Simulation summary

LDA run on CoNb5RhV (Pmm2) (remark: doubtful: it includes the strain energy of another functional's geometry) finished: energy of mixing from Nb6CoRh and V6CoRh in the Pm-3 structure = 29.26 meV/atom